Crystal, Space group, System, Functional, Remark, Result
ditantalum nitride (Ta2N), No. 164, "freestanding 0.98 nm (0001) film, 6 atomic planes, Ta termination top and bottom, bulk-truncated d12(Ta–N) = 1.26 Å, 300 K, I ∥ [11-20]", DFT-r2SCAN, not checked against measurements, ballistic-limit G/W (chemical potential shift Δμ = -0.2 eV) 7.55 G₀/nm; ballistic-limit G/W (chemical potential shift Δμ = -0.1 eV) 6.52 G₀/nm; ballistic-limit G/W (chemical potential shift Δμ = +0.1 eV) 7.57 G₀/nm; ballistic-limit G/W (chemical potential shift Δμ = +0.2 eV) 6.70 G₀/nm
amorphous ternary oxide containing indium and gallium in a mole ratio of 1 to 1, -, "O atom (bonded to 2 In and 2 Ga at 1.90 to 2.31 Å), melt-quench model no. 7, without defects", DFT-r2SCAN, such values missed their lab check; a learned potential made the glass, ¹⁷O C_Q 2.97 MHz; η (EFG) 0.39
amorphous In-Ga-Zn oxide (In:Ga:Zn = 1:3:2), -, "Zn atom (bonded to 5 O; to 4 O without the defect; 3.82 Å from the defect) at an O vacancy (charge 0; the missing O was bonded to 3 Ga; nearest metals Ga at 1.6 Å, Ga at 2.5 Å, Zn at 2.6 Å, Ga at 2.6 Å and Ga at 3.3 Å)", DFT-r2SCAN, not checked against measurements; a learned potential made the glass; with the core hole its sign may differ, Zn 1s BE shift (initial state only) vs. mean Zn BE of the defect-free film 0.10 eV; initial-state Zn 1s core-level binding energy shift relative to the same atom in the defect-free structure -0.16 eV
amorphous silicon oxycarbide with 9% C and no H (modelled as Si42C10O64), -, "reaction Si-O + H2S → Si-SH + H-O of one molecule with one Si-O bond, at one 1.63 Å bond picked as typical, with the attacked Si bonded to 4 O, and the leaving O to 2 Si at an angle of 134° to the bond", PBE0-D3(BJ) on r2SCAN+rVV10 geometries, not checked against measurements; the glass is a bond-switching model, energy of the unreacted molecule adjacent to the bond vs. the isolated molecule and guest-free glass -0.52 eV
antiferrodistortive strontium titanate, -, "ruthenium at the titanium position (Ru(Ti)), charge +1, spin 3/2, about C1 symmetry, nucleus: O with 1 Ru at 1.95 Å, 1 Ti at 1.98 Å and 2 Sr at 2.68 to 2.69 Å, 1.95 Å from the atom with the most spin", r2SCAN on HSE06 geometries, some of the distortion may be the host's own, ¹⁷O quadrupolar coupling constant CQ -3.85 MHz; ∫(ρ↑ − ρ↓) dV over the atom's Voronoi cell 0.119 electrons
a shorted capacitor of polar (Pca21) Hf0.5Zr0.5O2 (001) between Si-ended CoSi2(001) electrodes, -, "8 cation planes thick, ordered alloy, fluorite-type CoSi2 strained to fit the film, abrupt single-domain model, polarization counted from cubic fluorite, with 1/2 N added for each outermost cation at its top interface, polarized toward the top interface", TASK on r2SCAN+rVV10 geometries, not checked against measurements; the electrode is strained by up to 5.1%, electric field in the film perpendicular to the interfaces (positive in the polarisation direction) -2.7 MV/cm
"SiO2 (amorphous, surface OH: 4.1 nm⁻²)", -, "band of the Si-O stretch of OH bonded to Si (mixed with the bend of OH bonded to Si; motion of the slab's own bonds; the higher in wavenumber of 2 such; 2 modes per cell) at the reacting site before the step O-H* + (O)2MoCl3* → (O)3MoCl2* + HCl (earlier: MoCl5 binds at O-H and loses Cl as HCl, then the grafted group loses Cl as HCl to another O-H), in-plane cell area of 1.5 nm²", r2SCAN+rVV10, "such values missed their lab check in r2SCAN+rVV10; one small patch, and a learned potential made the glass; noisy force constants", intensity-weighted mean harmonic frequency 930 1/cm; ν̃_harm with H replaced by ²H 926 1/cm
cubic boron arsenide, No. 216, "vacancy-arsenic pair (V(B)–As(B)), charge -1, atom: As with 4 As at 2.37 to 2.40 Å, part of the defect", PBEsol ΔSCF on r2SCAN geometries, "such values missed their lab check; one k-point can split like atoms by about 0.3 eV; less sure, as charge may have moved towards the hole", As 3d BE shift vs. pristine crystal -0.02 eV
α-Al2O3, R-3c, "Re on Al's site, charge +2, spin 1, about C1 symmetry, nucleus: Al with 6 O at 1.84 to 1.96 Å, 3.33 Å from the atom with the most spin, the higher in axial coupling's size of 2 such", PBEsol on HSE06 geometries, the isotropic part lacks core polarization, isotropic hyperfine parameter a for ²⁷Al 11.4 MHz; ²⁷Al dipolar hyperfine coupling b (A∥ = a_iso + 2b) 1.21 MHz
amorphous In-Ga oxide (In:Ga = 1:5), -, "O atom (neighbours Ga at 1.81 Å (which has 4 O), Ga at 1.84 Å (4 O), Ga at 2.06 Å (6 O)), defect-free, quenched sample 3", r2SCAN ΔSCF, not checked against measurements; a learned potential made the glass, O 1s XPS binding energy shift vs. the mean over O atoms in the defect-free film 0.19 eV
amorphous Ga-Zn oxide (Ga:Zn = 1:5), -, "Zn atom (bonded to 4 O; 3.98 Å from the defect) at an O vacancy (charge 0; the missing O was bonded to 5 Zn; nearest metals Zn at 1.9 Å, Zn at 2.0 Å, Zn at 2.1 Å, Zn at 2.4 Å and Zn at 2.6 Å)", DFT-r2SCAN, "such values missed their lab check; a learned potential made the glass; the sign means little, as η is near 1", ⁶⁷Zn C_Q 24.1 MHz; η (EFG) 0.96
cassiterite (tin dioxide), -, "zinc-nitrogen pair (Zn(Sn)–N(O)), charge +2, C1 symmetry, local vibrational mode: the highest of 2 found about its light atoms", RPBE at r2SCAN's lattice, "its lab check passed, but had no case like this", mode frequency (harmonic) 993 1/cm
(111) face of bare gold, -, "ordered monolayer of the phosphonic acid C4H11O3P (R-PO(OH)2 → RPO3* + H2, R = butyl), surface density 4.58 molecules per nm², 1 in each cell", rev-vdW-DF2, not checked against measurements; without the herringbone reconstruction, reaction energy per molecule relative to the uncoated surface and gas-phase molecules (negative = favorable) 1.01 eV; reaction energy per unit area relative to the uncoated surface and gas-phase molecules (negative = favorable) 4.6 eV/nm²; substrate workfunction (WF) before SAM deposition 5.44 eV
AlCl3(ad) → AlCl2(ad) + Cl(ad) on Al/Rh-terminated RhAl(110) precovered with PF3 at 3.0 × 10¹⁴ cm⁻², -, in-plane cell area 1.01 nm², rev-vdW-DF2, "this method missed its lab check on clean surfaces' barriers; the layer rearranges into a higher form than its reference, and a lower one may exist; no saddle was found on the path", "energy barrier of the proposed pathway from the adsorbed reactant 0.22 eV; energy of the highest point on the proposed path relative to the gas-phase reactant -1.66 eV; coverage-induced shift of the proposed path's energy maximum (vs. clean surface, gas-phase reference) 0.30 eV"
adsorbed H atom on the Si-terminated (011) surface of IrSi (cell axes b < a < c) carrying 7.6 preadsorbed Si per nm², -, in-plane cell area 1.57 nm², rev-vdW-DF2, this method missed its lab check on clean surfaces, formation energy E_f with respect to gaseous H2 -0.50 eV; adsorption energy difference from the bare surface (positive if weaker) -0.13 eV
amorphous ternary oxide containing indium and zinc in a mole ratio of 1 to 5, -, "O atom (of a hydroxyl; neighbours Zn at 2.03 Å (which has 4 O), In at 2.24 Å (6 O), In at 2.26 Å (5 O); H at 1.011 Å; 1.01 Å from the defect) at interstitial H (charge +1; as a hydroxyl; nearest metals Zn at 2.3 Å, Zn at 2.4 Å, In at 2.5 Å, In at 2.7 Å and Zn at 2.9 Å)", r2SCAN ΔSCF, "a learned potential made the glass; without the cell's charged background, about 0.2 eV higher per unit of positive charge", O 1s XPS binding energy shift vs. the mean over O atoms in the defect-free film 1.14 eV
C-type yttrium oxide, -, "calcium at the yttrium position (Ca(Y)), Y site type: 6 × O at mean 2.28 Å, spin polarization 1 μB at q = 0 and 0 μB at q = -1", DFT-r2SCAN, the same atoms are lower as another defect; depends on the cell's size; such values missed their lab check, "energy of the effective phonon mode at charge 0, 1D configuration coordinate for the 0/-1 transition 34 meV; E_rel (q = -1, from the q = 0 geometry) 0.31 eV; Huang-Rhys parameter for charge state -1, from the relaxed geometry of charge state 0 4.4; energy of the effective phonon mode at charge -1, 1D configuration coordinate for the 0/-1 transition 42 meV; luminescence band width at 0 K for capture of an electron by the defect with charge 0 0.35 eV"
InP, F-43m, "ordered alloy with Y on 1 of 8 In sites, neutral In7YP8 cell of symmetry F-43m, in tension along [111], other stresses relaxed", DFT-r2SCAN, -, energy relative to the unstrained structure at 1% tensile strain 0.7 meV atom⁻¹; energy relative to the unstrained structure at 2.5% tensile strain 4.6 meV atom⁻¹; energy relative to the unstrained structure at 5% tensile strain 18.3 meV atom⁻¹; energy relative to the unstrained structure at 7.5% tensile strain 40.7 meV atom⁻¹; energy relative to the unstrained structure at 10% tensile strain 70.9 meV atom⁻¹; energy relative to the unstrained structure at 12.5% tensile strain 107.5 meV atom⁻¹
a-InGaZnO (In:Ga:Zn = 1:4:1), -, "O atom (bonded to 1 In and 2 Zn; 3.63 Å from the defect) at an O vacancy holding two H (charge +2; as one H on metal and a hydroxyl; the missing O was bonded to 1 In, 1 Ga and 1 Zn; nearest metals Ga at 2.1 Å, Zn at 2.2 Å, In at 2.7 Å, Ga at 2.8 Å and Zn at 3.1 Å)", DFT-r2SCAN, such values missed their lab check; a learned potential made the glass, ¹⁷O C_Q 5.53 MHz; η (EFG) 0.62
"NH2/H-terminated Si(100)-(2×1) (one of each per dimer, all NH2 on the same side of the dimer row)", -, "band of the rock of NH2 bonded to Si (2 modes per cell) at the reacting site after the step N-H* + HfCl4 → N-HfCl3* + HCl, in-plane cell area of 1.2 nm²", rev-vdW-DF2, not checked against measurements; the product may have lower forms, IR intensity per cell with the field normal to the surface 0.4 km/mol
amorphous ternary oxide containing indium and gallium in a mole ratio of 1 to 2, -, "O atom (bonded to 2 In and 1 Ga; 3.10 Å from the defect) (the lower in coupling of 2 such) at an O vacancy holding one H (charge -1; as H on metal; the missing O was bonded to 1 In and 2 Ga; nearest metals Ga at 1.8 Å, In at 2.1 Å, Ga at 2.4 Å, In at 3.0 Å and Ga at 3.6 Å)", HSE06 on r2SCAN geometries, "such values missed their lab check; a learned potential made the glass; it may ionize in a larger cell; metals trap two of the electrons, and in HSE06 such forms are almost never as stable as charge +1", ¹⁷O C_Q 5.38 MHz
amorphous In-Ga-Zn oxide (In:Ga:Zn = 3:1:1), -, "Ga atom (bonded to 4 O at 1.81 to 1.87 Å), defect-free, quenched sample 6", DFT-r2SCAN, such values missed their lab check; a learned potential made the glass, quadrupole interaction constant C_Q of the ⁷¹Ga nucleus 12.9 MHz; η (EFG) 0.79
"Ru(0001)-(2×2)-O (hcp hollow, 1/4 ML)", -, "band of the antisymmetric C-H stretch of CH3 bonded to Pt (4 modes per cell) at the reacting site after the step Pt(MeCp)Me3 → Pt(MeCp)Me2* + Me*, in-plane cell area of 1.0 nm²", rev-vdW-DF2, the product may have lower forms, mean length of the bonds involved in the stretch 1.100 Å
4H-SiC, P63mc, "Si on C's site next to interstitial F, on the quasi-cubic site of C, net spin 1 μB at charge +2 and 0 μB at charge +1, in a metastable form at charge +2", DFT-r2SCAN, one charge is never the lowest (negative U); one charge would lose its carrier to a band; such values missed their lab check, luminescence band width at 0 K for capture of an electron by the defect with charge +2 0.35 eV
a-InGaZnO (In:Ga:Zn = 1:1:4), -, "In atom (bonded to 5 O; to 6 O without the defect; 3.86 Å from the defect) at an O vacancy holding one H (charge -1; as H on metal; the missing O was bonded to 1 In and 2 Zn; nearest metals Zn at 1.6 Å, Zn at 1.8 Å, In at 1.8 Å, Zn at 2.8 Å and In at 2.9 Å)", HSE06 on r2SCAN geometries, "such values missed their lab check, which had only other elements; a learned potential made the glass; metals trap two of the electrons, and in HSE06 such forms are almost never as stable as charge +1", C_Q(¹¹⁵In) 176 MHz
gas-phase dissociative ionization e⁻ + Pt(MeCp)HMe2 → Pt(MeCp)HMe + CH3⁺ + 2 e⁻, -, -, B2GP-PLYP-D3(BJ)//ωB97X-D3(BJ), not checked against measurements, minimum energy thermochemically required for the reaction at 0 K 12.18 eV
NbC, Fm-3m, interstitial Be, DFT-r2SCAN, -, "Be Bader charge 1.57 e; Be site moment, m(Be) 0 μ_B; relaxation volume ΔV_rel 7.8 Å³; nearest Be–C separation 1.83 Å; nearest Be–Nb separation 2.22 Å"
(001)-oriented polar orthorhombic Hf0.5Zr0.5O2 (space group Pca2_1) between short-circuited (110)-oriented molybdenum electrodes, -, "8 cation planes thick, ordered alloy, bcc Mo strained to fit the film, abrupt single-domain model, polarization counted from cubic fluorite, with Zn in place of all the outermost cations and 1 O removed for each outermost cation at its top interface, at the bottom electrode", PBEsol with a finer k-mesh on r2SCAN+rVV10 geometries, the same calculation in r2SCAN+rVV10 missed its lab check; includes any change in the interface's bonding, ferroelectric modulation of the electron barrier height (polarisation away from minus towards the electrode) 0.26 eV
reaction Hf(NH2)(Cp)* + H* → Hf(NH2)* + CpH* on Hf/N-terminated HfN(100), -, -, r2SCAN+rVV10//rev-vdW-DF2, "the same calculation in rev-vdW-DF2 missed its lab check; close to its periodic image, so may depend on the cell's size; a lower minimum lies just before the saddle; only an estimate, as no saddle converged", reaction barrier referenced to the separately adsorbed reactants 2.39 eV
OH-terminated anatase TiO2(001) (4.7 terminal OH nm⁻²), -, "C atom (bonded to 3 H and N; one of 8 alike) of intact adsorbed Hf(NMe2)4, coverage 0.78 × 10¹⁴ cm⁻²", HSE06 ΔSCF on r2SCAN+rVV10 geometries, "its lab check passed, but had no case like this; the real surface's full reconstruction is left out; at best metastable, as a reacted form is lower", "C 1s BE (vs. E_vac of the adsorbate-free surface, one-point calibration to experiment) 290.86 eV"
intermediate of the gas-phase ligand exchange NiH(tmeda)Cl + BH3 → NiH2(tmeda) + BH2Cl, -, "triplet, with both the old and the new bonds; tmeda: tetramethylethylenediamine", ωB97X-D3(BJ), a ground state's spin is unsure, S − S(separated reactants) at 298 K and 1 bar -156.7 J/(mol K)
amorphous ternary oxide containing gallium and zinc in a mole ratio of 5 to 1, -, "Ga atom (neighbours O at 1.90, 1.93, 2.00 and 2.08 Å; H at 1.63 Å; nearest metal Ga at 2.85 Å; 1.63 Å from the defect) at interstitial H (charge -1; as H on metal; nearest metals Ga at 1.6 Å, Ga at 1.6 Å, Ga at 2.9 Å, Ga at 3.0 Å and Ga at 3.3 Å)", DFT-r2SCAN, such values missed their lab check; a learned potential made the glass; usually not the lowest form at this charge, quadrupole interaction constant C_Q of the ⁷¹Ga nucleus -21.7 MHz; η (EFG) 0.64